Calculated properties

Q: What does DFT (r2SCAN) give for orthorhombic Cu2MgSiS4 (Pmn2_1)?
A: The area fraction of the dominant facet family in the Wulff shape is 36 %, the mean specific surface energy of the Wulff polyhedron is 0.41 J m⁻² and the E_f of a 5 nm nanoparticle is -0.776 eV/atom.

Task: estimate the DFT (r2SCAN) result for triclinic KLa8AlTi3Ta8O40 (P-1).
Answer: area fraction of the dominant facet family in the Wulff shape 83 %, flatness of the Wulff polyhedron 9.83 and elongation of the equilibrium morphology 1.13

Task: estimate the DFT (r2SCAN) result for monoclinic Tl2Sr3Mn4O12 (C2/m).
Answer: area fraction of the dominant facet family in the Wulff shape 32 %, flatness of the Wulff polyhedron 1.17, sphericity Ψ of the equilibrium particle shape 0.89 and E_f of a 5 nm nanoparticle -2.124 eV/atom

Task: estimate the r2SCAN+rVV10 result for orthorhombic Hf12HgTl2Pb4B6Bi3 (Pmm2).
Answer: area fraction of the dominant facet family in the Wulff shape 71 % and mean specific surface energy of the Wulff polyhedron 0.78 J m⁻²

Task: estimate the DFT (r2SCAN) result for rhombohedral KIrO2 (R-3m) (remark: with most of the surface rearranged).
Answer: area fraction of the dominant facet family in the Wulff shape 76 %, flatness of the Wulff polyhedron 1, elongation of the equilibrium morphology 1.4 and sphericity Ψ of the equilibrium particle shape 0.84

Q: What does DFT (r2SCAN) give for Mn2GaCrS4 (P-3m1)?
A: The area fraction of the dominant facet family in the Wulff shape is 90 % and the elongation of the equilibrium morphology is 1.

Q: What does DFT (r2SCAN) give for monoclinic Ca3La2Sb3O14 (C2/m) (remark: 62% if the elements aren't told apart)?
A: The area fraction of the dominant facet family in the Wulff shape is 41 %.

Task: estimate the DFT (r2SCAN) result for monoclinic KHf4Ta2Sb3S18 (C2/m).
Answer: area fraction of the dominant facet family in the Wulff shape 75 %, elongation of the equilibrium morphology 1.11 and E_f of a 5 nm nanoparticle -1.159 eV/atom

Q: What does DFT (r2SCAN) give for tetragonal Ti2Nb3S2 (I4/mmm)?
A: The area fraction of the dominant facet family in the Wulff shape is 88 %, the flatness of the Wulff polyhedron is 14.37, the elongation of the equilibrium morphology is 1 and the sphericity Ψ of the equilibrium particle shape is 0.37.

Task: estimate the DFT (r2SCAN) result for monoclinic FeNi3 (C2/m) (remark: 67% if the elements aren't told apart).
Answer: area fraction of the dominant facet family in the Wulff shape 32 %

Task: estimate the DFT (r2SCAN) result for La2O3 (R-3m).
Answer: area fraction of the dominant facet family in the Wulff shape 60 %, flatness of the Wulff polyhedron 2.96 and elongation of the equilibrium morphology 1

Q: What does DFT (r2SCAN) give for cubic Tl2HfO3 (F-43m) (remark: with most of the surface rearranged)?
A: The area fraction of the dominant facet family in the Wulff shape is 100 %, the flatness of the Wulff polyhedron is 1, the elongation of the equilibrium morphology is 1 and the sphericity Ψ of the equilibrium particle shape is 0.90.